We ran DFT-r2SCAN on a Zn atom (bonded to 4 O; 3.90 Å from the defect) at interstitial H (charge -1; as H on metal; nearest metals Zn at 1.7 Å, In at 1.8 Å, Ga at 2.5 Å, Zn at 3.3 Å and Zn at 3.3 Å) in amorphous InGaZnO4 (cooled at 270 K/ps) (remark: such values missed their lab check; a learned potential made the glass; usually not the lowest form at this charge) and found that its quadrupole coupling C_Q of ⁶⁷Zn is 24.9 MHz and its field-gradient asymmetry η is 0.46.

When a Zn atom (bonded to 4 O; 2.83 Å from the defect) at interstitial H (charge -1; as H on metal; nearest metals Zn at 1.6 Å, Zn at 1.9 Å, Zn at 2.8 Å, Zn at 3.0 Å and In at 3.1 Å) in amorphous phase of In-Ga-Zn-O with 2:1:3 cation stoichiometry is calculated with DFT-r2SCAN (remark: such values missed their lab check; a learned potential made the glass; the structure isn't a minimum in HSE06; usually not the lowest form at this charge), the quadrupole coupling C_Q of ⁶⁷Zn is 25.4 MHz and the field-gradient asymmetry η is 0.47.

We ran r²SCAN + transition-state theory with r²SCAN vibrations on TiAl2 (Cmmm, orthorhombic) (0.2 at.% excess Al, with the a axis shorter than b) (remark: this method missed its lab check on diffusion in compounds; may not be converged with the cell's size; uses lower magnetic states in which it wasn't relaxed; a lower path may exist) and found that its Arrhenius activation energy at 300 °C of the net-transport (not tracer) diffusivity of Al (along b) is 3.02 eV, its log10 of the net-transport (not tracer) diffusivity of Al in cm²/s at 100 °C (along b) is -45.2, its log10 of the net-transport (not tracer) diffusivity of Al in cm²/s at 300 °C (along b) is -31.0, its log10 of the net-transport (not tracer) diffusivity of Al in cm²/s at 400 °C (along b) is -27.0, its prefactor of the net-transport (not tracer) diffusivity of Al (along b) is 4e-05 cm²/s and its activation volume of the net-transport (not tracer) diffusivity of Al (along b) is 0.91 atomic volumes.

We ran RPBE-D3//r²SCAN+rVV10 on SiH4 adsorbed on H-terminated Ge(110), with one H on each top Ge atom (coverage 0.74 per nm², intact) (remark: not checked against measurements) and found that its adsorption energy (negative if bound) is -0.15 eV.

We ran DFT-r2SCAN on an O atom (neighbours Zn at 1.99 Å (which has 4 O), In at 2.07 Å (4 O), In at 2.17 Å (6 O); 2.83 Å from the defect) at an O vacancy (charge +1; the missing O was bonded to 2 In and 1 Ga; nearest metals In at 2.1 Å, Ga at 2.5 Å, In at 2.6 Å, Zn at 3.1 Å and In at 4.0 Å) in amorphous phase of In-Ga-Zn-O with 1:1:2 cation stoichiometry (remark: a learned potential made the glass; this form is never the stable one in HSE06) and found that its net s spin on the atom (in its PAW sphere) is 0.005 electrons and its net p spin on the atom (in its PAW sphere) is 0.054 electrons.

When the gas-phase dissociation TeMe(SH) → TeMe + SH is calculated with B2GP-PLYP-D3(BJ)//ωB97X-D3(BJ) (remark: not checked against measurements), the bond dissociation energy at 0 K is 2.16 eV.

When the gas-phase reaction InH2Cl → InHCl + H is calculated with ωB97M(2)//PBE0-D3(BJ) (remark: not checked against measurements), the bond dissociation enthalpy at 298 K is 290.9 kJ/mol.

When the reaction Et2S → C4H9S* + H* (by C-H scission, on the surface's metal atoms; Et2S = diethyl sulfide) on bare TiN(100) (1.16 nm² cell) is calculated with rev-vdW-DF2//r²SCAN+rVV10 (remark: not checked against measurements), the reaction energy (from the separated reactants to the adsorbed products) is -0.26 eV.

We ran r²SCAN+rVV10 on one Ir atom on free-standing pristine monolayer 1H-WSe2, at 4% biaxial tension (remark: not checked against measurements; a trap on the path costs more to leave) and found that its barrier to pass through the sheet from where it lands is 0.00 eV.

When the gas-phase dissociative ionization e⁻ + NbF2Cl2 → NbF2Cl + Cl⁺ + 2 e⁻ is calculated with B2GP-PLYP-D3(BJ)//ωB97X-D3(BJ) (remark: not checked against measurements), the thermochemical threshold energy at 0 K is 17.00 eV.

When a heterostructure of monolayer GaS on polar monolayer CuInP2S6 (√3×√3 on 1×1 cells, rotated by 30°, the polar layer strained to fit, the polar layer's dipole towards GaS, which lies on its side with the Cu) is calculated with HSE06 on r²SCAN+rVV10 geometries (remark: not checked against measurements), the valence band maximum relative to the vacuum above (at K in the supercell's folded zone) is -6.547 eV, the share of the valence band maximum on layer 1 from the bottom is 100 %, the share of the valence band maximum on layer 2 from the bottom is 0.00 %, the conduction band minimum relative to the vacuum above (at Γ in the supercell's folded zone) is -3.856 eV, the share of the conduction band minimum on layer 1 from the bottom is 94 % and the share of the conduction band minimum on layer 2 from the bottom is 6 %.

When an isolated pair of neutral Sn and Cs atoms (lowest electronic state found) is calculated with scalar-relativistic r²SCAN, the energy of the next electron configuration found above the lowest (1 Å apart) is 0.56 eV, the energy of the next electron configuration found above the lowest (2.2 Å apart) is 0.99 eV, the energy of the next electron configuration found above the lowest (2.4 Å apart) is 0.39 eV, the energy of the next electron configuration found above the lowest (2.6 Å apart) is 0.17 eV, the energy of the next electron configuration found above the lowest (2.8 Å apart) is 0.62 eV and the energy of the next electron configuration found above the lowest (3 Å apart) is 0.96 eV.

We ran transition-state theory on r²SCAN+rVV10 on the reaction Ru(EtCp)2 → C14H17Ru* + H* (by C-H scission; Ru(EtCp)2 = bis(ethylcyclopentadienyl)ruthenium) at a full inhibitor layer of trimethoxy(propyl)silane (bound by Si(nPr)(OMe)3 → SiC5H13O2* + CH2O* + ½ H2; 2.0 per nm²) on clean W(110) surface (1.48 nm² cell, gas at 10 Pa) (remark: not checked against measurements; the inhibitors move aside, over an unknown barrier; with estimated vibrations) and found that its Arrhenius activation energy of the reaction from the adsorbed state (250 °C) is 1.04 eV, its log10 of the prefactor of the reaction from the adsorbed state in s⁻¹ (250 °C) is 12.6, its log10 of the rate constant of the reaction from the adsorbed state in s⁻¹ (250 °C) is 2.6, its log10 of the reverse rate constant in s⁻¹ (250 °C) is 2.3 and its log10 of the reaction probability per collision (250 °C) is -6.8.

We ran LAK on r²SCAN geometries on a Ga atom (bonded to 4 O; 2.65 Å from the defect) at an O vacancy holding one H (charge +1; as H on metal; the missing O was bonded to 3 Ga; nearest metals Ga at 2.0 Å, Ga at 2.2 Å, Ga at 2.7 Å, Ga at 3.0 Å and Ga at 3.3 Å) in amorphous indium-gallium oxide (1:5 In:Ga) (remark: such values missed their lab check; a learned potential made the glass; includes a lasting rearrangement of the glass; the sign means little, as η is near 1) and found that its quadrupole coupling C_Q of ⁷¹Ga is -14.3 MHz.

We ran r²SCAN ΔSCF on r²SCAN+rVV10 geometries on a Si atom (in Cl3Si; bonded to 3 Cl, and to 2 Mo of the surface) of the adsorbed product of the step SiCl4 → SiCl3* + Cl* on clean Mo(110) surface (coverage 0.89 per nm²) (remark: its lab check passed, but had no case like this; the product may have lower forms) and found that its core-level Si 2p3/2 binding energy (from the Fermi level, calibrated to one measured line) is 101.19 eV.

When an In atom (neighbours O at 2.06, 2.08, 2.15, 2.20, 2.25 and 2.57 Å; nearest metal In at 3.13 Å) in amorphous In-Ga oxide (In:Ga = 2:1) (defect-free, quenched sample 1) is calculated with LAK ΔSCF on r²SCAN geometries (remark: not checked against measurements; a learned potential made the glass), the core-level In 3d binding-energy shift (relative to its element's mean in the defect-free film) is -0.07 eV.